DFT results

We ran B3LYP-D4/C-PCM on the first intermediate in the aqueous cleavage of the Si-Si bond of SiH2(OH)-Si(SiH3)2GeH3 (a cluster model of SiGe) by HF (3 further explicit waters, etchant at 1 mol/L, associative path; at this point: adduct) and found that its internuclear distance of the scissile Si–Si bond to the leaving group is 2.365 Å, its Si-F bond length (entering group) is 1.814 Å and its angle between the newly formed bond and the leaving-group bond is 90 °.
We ran B3LYP-D4/C-PCM on the second transition state in the aqueous cleavage of the Si-Si bond of Si(SiH3)2(OH)-SiH3 (a cluster model of silicon) by H2F3⁻ (3 further explicit waters, etchant at 1 mol/L, associative path; at this point: Si-Si breaks and H transfer) and found that its internuclear distance of the scissile Si–Si bond to the leaving group is 3.632 Å and its unsigned wavenumber of the imaginary mode is 56 cm-1.